Computed values

With optB88-vdW, we obtain for Na2LiSb (space group F-43m) a hole mass (harmonic mean over directions) of 0.240 m_e, a shear modulus (Hill average) of 13.56 GPa, a Young's modulus (Hill average) of 34.65 GPa, an elastic constant C11 of 35.83 GPa and an elastic constant C12 of 21.06 GPa. Calculations on orthorhombic KInP2S6 (space group Imm2) with vdW-DF3-opt1 (remark: doubtful) yield a hole mass (harmonic mean over directions) of 0.827 m_e.